First-principles data

According to HSE06, a C dangling bond (backed by three C, a C on a Si site of the top layer) with added F near the interface of SiO2 on the polar faces of 4H-SiC (model 4) (1.1 Å into the 4H-SiC from interface 1, the Si face, (0001), of 4H-SiC against SiO2) (remark: one site in one model; the site was built around H, so may be tight; a lower structure may be missing; not checked against measurements) has a binding energy (positive if bound) relative to interstitial F 7.2 Å into the 4H-SiC (Fermi level at the VBM of 4H-SiC) of 2.81 eV, a binding energy (positive if bound) relative to interstitial F 7.2 Å into the 4H-SiC (Fermi level at mid-gap of 4H-SiC) of 4.80 eV and a binding energy (positive if bound) relative to interstitial F 7.2 Å into the 4H-SiC (Fermi level at the CBM of 4H-SiC) of 3.23 eV.